Calculated properties

first transition state in the aqueous cleavage of the Si-H bond of SiH2(SiH3)-H (a cluster model of silicon) by HF2⁻ with NH4⁺, 3 further explicit waters, etchant at 1 mol/L, its parts already together, associative path; at this point: Si-F forms and H transfer by B3LYP-D4/C-PCM → length of the Si–H bond to the leaving group 1.488 Å, absolute value of the imaginary frequency 51 cm^-1, d(Si–F) of the forming bond 2.002 Å, entering group–reaction centre–leaving group angle 84 degrees
amorphous In-Ga-O with In:Ga = 2:1, O atom (bonded to 3 In and 1 Ga; 3.41 Å from the defect) at an O vacancy (charge 0; the missing O was bonded to 3 In; nearest metals In at 1.7 Å, In at 2.0 Å, In at 2.2 Å, In at 3.2 Å and In at 3.3 Å) by HSE06 on r2SCAN geometries (remark: such values missed their lab check; a learned potential made the glass) → C_Q (e²qQ/h) of ¹⁷O 2.32 MHz
gallium phosphide, Ru-for-Ga substitution (RuGa), most stable geometry for each charge state by r²SCAN (remark: not checked against measurements) → minimum principal component of the elastic dipole tensor for q = 0 (positive = expansive) -4.6 eV, second-largest principal component of the elastic dipole tensor for charge state 0 (positive if the defect expands the lattice) -4.2 eV, P$_{1}$ in the 0 charge state (elastic dipole principal values ordered P$_{1}$ ≥ P$_{2}$ ≥ P$_{3}$, positive for dilatation of the crystal) 2.0 eV
pentatitanium trisilicide [#193], F interstitial defect (F$_{i}$), p(HF) = p(H$_{2}$) = 1 bar, assuming no compound formation by PBEsol on rescaled r2SCAN geometries (remark: not checked against measurements; beyond the dilute limit, so only a formal value) → log10 of the equilibrium concentration of dissolved F in atoms per host atom at 100 °C 11.0, log10 of the equilibrium concentration of dissolved F in atoms per host atom at 400 °C 3.8, log10 of the equilibrium concentration of dissolved F in atoms per host atom at 800 °C 0.6